Computed values

formula	symmetry	case	method	remark	result
Co segregated at the fcc Ir Σ5 (210)[001] symmetric tilt GB	-	substitutional solute on the Ir site, 6.05 atoms nm⁻²	r²SCAN + Landauer transport	this method missed its lab check on pure metals' clean boundaries; the functionals differ widely on the added resistance; what a magnetic solute adds depends strongly on the functional; may not be converged	specific resistance, ↑ spin channel only 1.61 fΩ m²; spin-down specific resistance 1.55 fΩ m²
an interstitial O2 molecule in amorphous In-Zn oxide (In:Zn = 5:1)	-	at a site beside a void where it rests at charge 0 as a triplet O2 molecule, with O bonded to In at 2.64 Å, and O bonded to In at 2.47 Å, Fermi level at the conduction band minimum, against O2 gas	HISS	a learned potential made the glass; not checked against measurements, and a related check on crystals missed; without dispersion; one site in one model; includes a lasting rearrangement of the glass	defect formation energy E^f[X^q] for q = -2 -0.49 eV
gaseous FeCp	-	name: (cyclopentadienyl)iron	B2GP-PLYP-D3(BJ)//ωB97X-D3(BJ)	not checked against measurements; a ground state's spin is unsure; an electronic state is unsure	electron affinity at the fixed neutral geometry 0.45 eV
InGaZnO4 (amorphous, low density, 5.53 g/cm³)	-	Ga atom (bonded to 4 O at 1.84 to 1.88 Å), undefected host, quenched structure no. 6	r2SCAN meta-GGA	such values missed their lab check; a learned potential made the glass	C_Q(⁷¹Ga) -13.5 MHz; electric-field-gradient (EFG) asymmetry η 0.88
Cl-modified Cu(111) (4.6 Cl nm⁻² added to the bare surface)	-	recoil ejection of Cl from the surface, 3.74 eV Cl recoil perpendicular to and away from the surface, outermost site, 3 Cl–Cu surface bonds, cell area 0.66 nm², 0 K, one run	r²SCAN molecular dynamics	-	height gained by the chlorine atom after 13.36 fs 0.58 Å; height gained by the chlorine atom after 25.07 fs 1.02 Å; height gained by the chlorine atom after 42.01 fs 1.55 Å; height gained by the chlorine atom after 63.47 fs 2.08 Å; height gained by the chlorine atom after 85.17 fs 2.52 Å
4H-SiC	P63mc	Co on Si's site, 4H polytype, charge 0, spin 1/2, on the hexagonal site of Si, about Cs symmetry, nucleus: Si with 4 C at 1.88 to 1.90 Å, 3.08 Å from the atom with the most spin, mean of 2 alike	HSE06 hybrid DFT	may be spin-contaminated; the isotropic part lacks core polarization	²⁹Si principal hyperfine coupling constant (smallest in magnitude) -12.3 MHz; intermediate-magnitude principal value of the ²⁹Si hyperfine tensor -13.3 MHz; ²⁹Si A-tensor eigenvalue of greatest magnitude -14.9 MHz
elementary step SiH4(ads) + I(ads) → SiH3(ads) + HI(ads) on the Si-terminated (10-12) surface of NbSi2	-	-	rev-vdW-DF2	not checked against measurements	ΔE of reaction with adsorbates at infinite separation 1.25 eV
surface-hydroxylated m-HfO2(-111) (2.3 OH_t and 2.3 OH_br per nm²)	-	surface Hf atom (bonded to 6 O, and to O of the adsorbate; 1.8 Å below the adsorbate-free surface's top heavy atom) beside intact adsorbed MoO2Cl2, surface coverage 0.76 nm⁻²	r²SCAN+rVV10	-	smallest bonded Hf–O distance 2.05 Å; max. Hf-O bond distance 2.29 Å; bond length between surface Hf and adsorbate O 2.17 Å
amorphous phase of In-Ga-Zn-O with 1:1:4 cation stoichiometry	-	In atom (with a share of the trapped electrons; neighbours O at 2.13, 2.13 and 2.14 Å; nearest metal In at 2.76 Å; 3.46 Å from the defect) at interstitial H (charge -1; as a hydroxyl; nearest metals Zn at 2.4 Å, Zn at 2.4 Å, Ga at 3.1 Å, In at 3.4 Å and Ga at 3.4 Å)	HSE06 ΔSCF on r²SCAN geometries	not checked against measurements; a learned potential made the glass; metals trap two of the electrons, and in HSE06 such forms are almost never as stable as charge +1; without the cell's charged background, about 0.2 eV higher per unit of positive charge	core-electron binding energy shift ΔCEBE of In 3d from the In mean in the defect-free film -0.27 eV
the gas-phase dissociative ionization e⁻ + ZrCl3(NHtBu) → ZrCl3⁺ + NHtBu + 2 e⁻	-	-	PBE0-D3(BJ)//ωB97X-D3(BJ)	not checked against measurements	thermochemical threshold at 0 K 11.90 eV
wurtzite GaN	#186	Ni on the Ga site, charge -1, spin 1, about C1 symmetry, nucleus: Ni with 4 N at 2.01 to 2.03 Å, part of the defect and with the most spin	DD-PBE0 on HSE06 geometries	transition-metal guests' couplings missed their lab check; the orbital term is left out, and may be large	axial nickel-61 hyperfine coupling constant b (convention A∥ = a + 2b) 13.5 MHz
adsorbate-free Rh (111) facet	-	O atom (bonded to H and C) of intact adsorbed EtCOOH, surface coverage 1.01 nm⁻²	r²SCAN+rVV10	-	O–H bond length 1.00 Å; O–C bond length 1.31 Å; z coordinate relative to the highest non-hydrogen atom of the slab without adsorbate 3.0 Å
gaseous PH2Ph⁺	-	doublet, cation of: phenylphosphine	ωB97X-D3(BJ)	-	Hirshfeld charge on P 0.41 e; net Hirshfeld charge on each monatomic H ligand of the central P 0.08 e; Hirshfeld charge on the phenyl ligand 0.44 e; P Hirshfeld spin population 0.55; Hirshfeld spin population ρ_spin of each single-atom H substituent on the central P 0.04; Hirshfeld spin population on the phenyl ligand 0.38
the reaction SiH2I* → SiH2* + I* on Si-terminated MnP-type RhSi(011) (axes b < a < c)	-	-	optB88-vdW//rev-vdW-DF2	the same calculation in rev-vdW-DF2 missed its lab check	forward activation barrier from the adsorbed reactant 0.06 eV
interstitial fluorine in amorphous indium gallium zinc oxide (In:Ga:Zn = 5:1:6)	-	at a site where it rests at charge -1 as a fluoride ion, with F bonded to Ga at 2.02 Å, In at 2.32 Å, Zn at 2.46 Å, Fermi level at the conduction band minimum, against ½F2	DD-PBE0	a learned potential made the glass; not checked against measurements; one site in one model; includes a lasting rearrangement of the glass	defect formation energy E^f[X^q] for q = -1 -3.45 eV
thermal ALD of Ru on Ru(10-15) from Ru(PhEt)(chd), then N2H4	-	doses: 10 Pa for 2 s then 100 Pa for 10 s, with 5 s purges, PhEt: ethylbenzene, chd: 1,3-cyclohexadiene	a mean-field microkinetic model on RPBE//rev-vdW-DF2 (worse than guessing on published processes)	this model missed its lab check; every site acts as a step edge in the model; the precursor already loosens a ligand as it lands; the model has no sink for the precursor's carbon, so any that stays limits growth; no sign that the precursor is stable	ALD process window, max. temperature (50–400 °C scanned) 175 °C
K adatom on freestanding monolayer 1T-ZrS2	-	-	HSE06 hybrid DFT	depends on the cell's size; not checked against measurements	uncharged-defect formation energy (μ_K from bulk bcc K) -1.82 eV
adsorbate-free Mo (110) facet	-	surface Mo atom (bonded to H and 10 Mo; level with the adsorbate-free surface's top heavy atom) beside reacted Ta(NMe2)5 (split into C8H24N4Ta (on Mo) and C2H6N (on Mo)), surface coverage 0.89 nm⁻²	PBEsol ΔSCF on r²SCAN+rVV10 geometries	its lab check passed, but had no case like this; other products may be lower	molybdenum 3d5/2 electron binding energy below the Fermi level after calibration against a single experimental peak 227.61 eV; Mo 3d5/2 chemical shift referenced to the substrate's own Mo 3d5/2 line -0.29 eV
an extra Cu atom in amorphous TiO2	-	charge +2, Fermi level at mid-gap, mean over cells' lowest sites	PBEsol on r²SCAN geometries	not checked against measurements; a learned potential made the glass	E_sol vs. bulk Cu -0.27 eV; E_sol vs. isolated Cu atom -4.35 eV
a shorted capacitor of wurtzite AlN (0001) between Cu(110) electrodes	-	8 cation planes thick, fcc Cu strained to fit the film, abrupt single-domain model	r²SCAN+rVV10	not checked against measurements	lowest eigenvalue of the in-plane strain tensor of the electrode matched to the film (tension positive) -2.1 %; higher principal epitaxial strain of the electrode on the film (tensile positive) 5.0 %
SiH3N(C(CH3)(NCH(CH3)2))(CH(CH3)2)* → iPr-amd* + SiH3* on the Co/Si-terminated CoSi(100) surface	-	iPr-amd: N,N'-diisopropylacetamidinate	harmonic transition-state theory on optB88-vdW//rev-vdW-DF2	the same calculation in rev-vdW-DF2 missed its lab check on barriers; a lower path, on which other bonds change too, may exist; it probably has a faster way to split	log10 of the forward rate coefficient in s⁻¹ at 200 °C -4.2; log10 of the forward rate coefficient in s⁻¹ at 300 °C -1.3; log10 of the forward rate coefficient in s⁻¹ at 400 °C 0.7; log10 k_b (s⁻¹ per site, unit coverages) at 300 °C -5.7; log10 of the reactive sticking probability at 300 °C -0.2
AlH3(N(CH3)3) adsorbed on Al/Ni-terminated NiAl(110) precovered with 8.5 CO per nm²	-	in-plane cell area 0.94 nm²	rev-vdW-DF2	this method missed its lab check on clean surfaces	surface binding energy of the adsorbate, E_b (negative if bound) -0.83 eV; E_ads − E_ads(clean surface), positive if weaker 1.11 eV
gas-phase dissociative ionization e⁻ + TiMeCl2 → TiMeCl⁺ + Cl + 2 e⁻	-	-	B2GP-PLYP-D3(BJ)//ωB97X-D3(BJ)	not checked against measurements	thermochemical threshold at 0 K 12.17 eV
cristobalite-like GeSe2	#122	La on the Ge site	DD-RSH-CAM	less sure for a partly filled d or f shell; a charge may not be stable; this method missed its lab check	(+/0) level relative to the valence band maximum 0.93 eV; (+/0) level's depth below the conduction band minimum 1.94 eV; (0/-) level relative to the valence band maximum 1.02 eV; (0/-) level's depth below the conduction band minimum 1.85 eV
Si(111) with each top-layer Si atom bearing one H	-	reaction Si-H* + HfCl4 → Si-HfCl3* + HCl (ligand exchange on a hydrogen-ended surface), A = 1.15 nm² per surface cell	rev-vdW-DF2//r²SCAN+rVV10	not checked against measurements	adsorption energy before reaction (negative if bound) -0.35 eV; reaction energy ΔE, separated reactants → separated products 1.40 eV; reaction energy from separated reactants to adsorbed products, before desorption 1.30 eV; desorption energy of the gaseous product 0.10 eV
amorphous Al2O3 with 7.2 OH per nm²	-	N atom (bonded to 2 C and Mo) of intact adsorbed Mo(NMe2)4, coverage 0.90 per nm²	r²SCAN ΔSCF on r²SCAN+rVV10 geometries	its lab check passed, but had no case like this; one small patch, and a learned potential made the glass; the surface is metastable, as it has a lower form; at best metastable, as a reacted form is lower	N 1s XPS peak position on a binding-energy scale zeroed at the adsorbate-free surface's vacuum level and calibrated with one measured line 403.96 eV
3C-GaP	-	W on the Ga site	r2SCAN meta-GGA	the spin is unsure	unpaired electron count at charge +1 2; unpaired electron count at charge 0 1; unpaired electron count at charge -1 0.0; W local moment for q = +1 (PAW sphere) 1.48 μ_B; W local moment for q = 0 (PAW sphere) 0.74 μ_B
gas-phase reaction GeMe3(StBu) → GeMe3(SH) + Me2C=CH2	-	-	r²SCAN-D4//PBE0-D3(BJ)	not checked against measurements	ΔH‡_298K for a single step 204.1 kJ mol⁻¹
tetragonal Ta2Si	#140	randomly located silicon vacancy defects (V_Si), 6.2 defects per 100 lattice sites, i.e. 19% of the Si sublattice	r²SCAN on PBEsol geometries	-	approximate percentage of the projected density of states at E_F on Ta atoms 100 %; approximate percentage of the projected density of states at E_F on Si atoms 0.0 %
the aqueous cleavage of the Si-N bond of Si(NHSiH3)3-NH2 (a cluster model of silicon nitride) by H2F3⁻	-	3 further explicit waters, etchant at 1 mol/L, associative path	r²SCAN-D4/SMD//B3LYP-D4	this method missed its lab check; ωB97M-V's Si-N barriers are far below those from measured etch rates	Gibbs free energy of activation ΔG‡ at 25 °C for the greatest climb from the reactants or any previously reached minimum 28.2 kJ mol⁻¹; common logarithm of the transition-state theory (TST) rate per bond per second in 1 molar etchant at 25 °C 7.9
an intermediate of the gas-phase silylation Pt(CH3)2(cod) + SiH4 → Pt(SiH3)(CH3)(cod) + CH4	-	singlet, whose only reacting bonds are the old Pt-C and the new Pt-Si; cod: 1,5-cyclooctadiene	PBE0-D3(BJ)//ωB97X-D3(BJ)	not checked against measurements	H_rel (298 K, separated reactants as zero) 9.1 kJ mol⁻¹
gaseous HfCl3(NCO)	-	name: trichloro(isocyanato)hafnium	binary-encounter-Bethe (BEB) theory on Hartree-Fock orbitals with an ωB97M-V threshold	not checked against measurements; Hartree-Fock's electronic state may differ from DFT's	σ_ion (total, electron impact, 100 eV) 15.7 Å²; σ_ion (total, electron impact, 200 eV) 12.7 Å²; σ_ion (total, electron impact, 500 eV) 7.52 Å²; σ_ion (total, electron impact, 1000 eV) 4.58 Å²